{"formula": "WRhPt₄", "sg": "#47", "xc": "r²SCAN", "volume-normalised absorption cross-section of a small spherical particle in water over 400–700 nm [μm²/μm³]": 8.5, "volume-normalised absorption cross-section of a small spherical particle in water over 700–1350 nm [μm²/μm³]": 2.5}
{"formula": "Hf₂Ru₃Ga", "sg": "#123", "xc": "r²SCAN", "volume-normalised absorption cross-section of a small spherical particle in water over 400–700 nm [μm²/μm³]": 8.8, "volume-normalised absorption cross-section of a small spherical particle in water over 700–1350 nm [μm²/μm³]": 5.7}
{"formula": "VRh₃", "sg": "#194", "xc": "r²SCAN", "volume-normalised absorption cross-section of a small spherical particle in water over 400–700 nm [μm²/μm³]": 5.2, "volume-normalised absorption cross-section of a small spherical particle in water over 700–1350 nm [μm²/μm³]": 2.0}
{"formula": "NpCr₂Si₂C", "sg": "#123", "xc": "r²SCAN", "volume-normalised absorption cross-section of a small spherical particle in water over 400–700 nm [μm²/μm³]": 12, "volume-normalised absorption cross-section of a small spherical particle in water over 700–1350 nm [μm²/μm³]": 4.8}
{"formula": "La₃Au₉Ga₂", "sg": "#71", "xc": "r²SCAN", "volume-normalised absorption cross-section of a small spherical particle in water over 400–700 nm [μm²/μm³]": 23, "volume-normalised absorption cross-section of a small spherical particle in water over 700–1350 nm [μm²/μm³]": 4.2}
{"formula": "K₆InO₄", "sg": "#186", "xc": "r²SCAN", "volume-normalised absorption cross-section of a small spherical particle in water over 400–700 nm [μm²/μm³]": 2.8, "volume-normalised absorption cross-section of a small spherical particle in water over 700–1350 nm [μm²/μm³]": 18}
{"formula": "CuAu12Zn3", "sg": "P4/mmm", "xc": "r²SCAN", "volume-normalised absorption cross-section of a small spherical particle in water over 400–700 nm [μm²/μm³]": 26, "volume-normalised absorption cross-section of a small spherical particle in water over 700–1350 nm [μm²/μm³]": 1.4}
{"formula": "TiMoGe", "sg": "Pnma", "xc": "r²SCAN", "volume-normalised absorption cross-section of a small spherical particle in water over 400–700 nm [μm²/μm³]": 11, "volume-normalised absorption cross-section of a small spherical particle in water over 700–1350 nm [μm²/μm³]": 4.5}
{"formula": "TaNb₆Zn", "sg": "#38", "xc": "r²SCAN", "volume-normalised absorption cross-section of a small spherical particle in water over 400–700 nm [μm²/μm³]": 13, "volume-normalised absorption cross-section of a small spherical particle in water over 700–1350 nm [μm²/μm³]": 3.3}
{"formula": "YScHf₂P₄", "sg": "#10", "xc": "r²SCAN", "volume-normalised absorption cross-section of a small spherical particle in water over 400–700 nm [μm²/μm³]": 14, "volume-normalised absorption cross-section of a small spherical particle in water over 700–1350 nm [μm²/μm³]": 14}
{"formula": "TaIrB", "sg": "#51", "xc": "r²SCAN", "volume-normalised absorption cross-section of a small spherical particle in water over 400–700 nm [μm²/μm³]": 10, "volume-normalised absorption cross-section of a small spherical particle in water over 700–1350 nm [μm²/μm³]": 4.3}
{"formula": "SrYPt₂", "sg": "#31", "xc": "r²SCAN", "volume-normalised absorption cross-section of a small spherical particle in water over 400–700 nm [μm²/μm³]": 15, "volume-normalised absorption cross-section of a small spherical particle in water over 700–1350 nm [μm²/μm³]": 6.2}
{"formula": "Y₂Pd₆P₃", "sg": "#189", "xc": "r²SCAN", "volume-normalised absorption cross-section of a small spherical particle in water over 400–700 nm [μm²/μm³]": 19, "volume-normalised absorption cross-section of a small spherical particle in water over 700–1350 nm [μm²/μm³]": 5.5}
{"formula": "CaScPt2Ga4", "sg": "Amm2", "xc": "r²SCAN", "volume-normalised absorption cross-section of a small spherical particle in water over 400–700 nm [μm²/μm³]": 17, "volume-normalised absorption cross-section of a small spherical particle in water over 700–1350 nm [μm²/μm³]": 6.1}
{"formula": "YCu₄Ge₂", "sg": "#65", "xc": "r²SCAN", "volume-normalised absorption cross-section of a small spherical particle in water over 400–700 nm [μm²/μm³]": 21, "volume-normalised absorption cross-section of a small spherical particle in water over 700–1350 nm [μm²/μm³]": 6.3}
{"formula": "Ti₆Co₂Ir", "sg": "#71", "xc": "r²SCAN", "volume-normalised absorption cross-section of a small spherical particle in water over 400–700 nm [μm²/μm³]": 10, "volume-normalised absorption cross-section of a small spherical particle in water over 700–1350 nm [μm²/μm³]": 3.4}
{"formula": "RhRuTe4", "sg": "P21/c", "xc": "r²SCAN", "volume-normalised absorption cross-section of a small spherical particle in water over 400–700 nm [μm²/μm³]": 7.7, "volume-normalised absorption cross-section of a small spherical particle in water over 700–1350 nm [μm²/μm³]": 2.7}
{"formula": "Sc₂InAl", "sg": "#65", "xc": "r²SCAN", "volume-normalised absorption cross-section of a small spherical particle in water over 400–700 nm [μm²/μm³]": 15, "volume-normalised absorption cross-section of a small spherical particle in water over 700–1350 nm [μm²/μm³]": 6.9}
{"formula": "SrAuGe", "sg": "P-6m2", "xc": "r²SCAN", "volume-normalised absorption cross-section of a small spherical particle in water over 400–700 nm [μm²/μm³]": 28, "volume-normalised absorption cross-section of a small spherical particle in water over 700–1350 nm [μm²/μm³]": 10}
{"formula": "YbNi₄As₂", "sg": "#136", "xc": "r²SCAN", "volume-normalised absorption cross-section of a small spherical particle in water over 400–700 nm [μm²/μm³]": 23, "volume-normalised absorption cross-section of a small spherical particle in water over 700–1350 nm [μm²/μm³]": 6.6}
{"formula": "LaAg₄Al₂", "sg": "#139", "xc": "r²SCAN", "volume-normalised absorption cross-section of a small spherical particle in water over 400–700 nm [μm²/μm³]": 15, "volume-normalised absorption cross-section of a small spherical particle in water over 700–1350 nm [μm²/μm³]": 5.9}
{"formula": "PaPt5", "sg": "F-43m", "xc": "r²SCAN", "volume-normalised absorption cross-section of a small spherical particle in water over 400–700 nm [μm²/μm³]": 10, "volume-normalised absorption cross-section of a small spherical particle in water over 700–1350 nm [μm²/μm³]": 2.7}
{"formula": "BaPd2Sb2", "sg": "I4/mmm", "xc": "r²SCAN+rVV10", "volume-normalised absorption cross-section of a small spherical particle in water over 400–700 nm [μm²/μm³]": 22, "volume-normalised absorption cross-section of a small spherical particle in water over 700–1350 nm [μm²/μm³]": 9.6}
{"formula": "Mg7Ag5In", "sg": "Imm2", "xc": "r²SCAN", "volume-normalised absorption cross-section of a small spherical particle in water over 400–700 nm [μm²/μm³]": 10, "volume-normalised absorption cross-section of a small spherical particle in water over 700–1350 nm [μm²/μm³]": 1.7}
{"formula": "Zr₆Rh₅Au", "sg": "#71", "xc": "r²SCAN", "volume-normalised absorption cross-section of a small spherical particle in water over 400–700 nm [μm²/μm³]": 20, "volume-normalised absorption cross-section of a small spherical particle in water over 700–1350 nm [μm²/μm³]": 4.8}
{"formula": "TiNbZnSn", "sg": "#47", "xc": "r²SCAN", "volume-normalised absorption cross-section of a small spherical particle in water over 400–700 nm [μm²/μm³]": 16, "volume-normalised absorption cross-section of a small spherical particle in water over 700–1350 nm [μm²/μm³]": 6.4}
{"formula": "NiRhZnGe", "sg": "#119", "xc": "r²SCAN", "volume-normalised absorption cross-section of a small spherical particle in water over 400–700 nm [μm²/μm³]": 18, "volume-normalised absorption cross-section of a small spherical particle in water over 700–1350 nm [μm²/μm³]": 6.6}
{"formula": "Ni4AlSi3", "sg": "R3", "xc": "r²SCAN", "volume-normalised absorption cross-section of a small spherical particle in water over 400–700 nm [μm²/μm³]": 14, "volume-normalised absorption cross-section of a small spherical particle in water over 700–1350 nm [μm²/μm³]": 3.9}
{"formula": "Mg₄ZnGa₂", "sg": "#63", "xc": "r²SCAN", "volume-normalised absorption cross-section of a small spherical particle in water over 400–700 nm [μm²/μm³]": 7.4, "volume-normalised absorption cross-section of a small spherical particle in water over 700–1350 nm [μm²/μm³]": 2.3}
{"formula": "TmCuAl", "sg": "#189", "xc": "r²SCAN", "volume-normalised absorption cross-section of a small spherical particle in water over 400–700 nm [μm²/μm³]": 16, "volume-normalised absorption cross-section of a small spherical particle in water over 700–1350 nm [μm²/μm³]": 5.7}
{"formula": "Ta4Nb4Mo3", "sg": "C2/m", "xc": "r²SCAN", "volume-normalised absorption cross-section of a small spherical particle in water over 400–700 nm [μm²/μm³]": 12, "volume-normalised absorption cross-section of a small spherical particle in water over 700–1350 nm [μm²/μm³]": 4.5}
{"formula": "Ba₂PtAg₃", "sg": "#69", "xc": "r²SCAN", "volume-normalised absorption cross-section of a small spherical particle in water over 400–700 nm [μm²/μm³]": 22, "volume-normalised absorption cross-section of a small spherical particle in water over 700–1350 nm [μm²/μm³]": 8.2}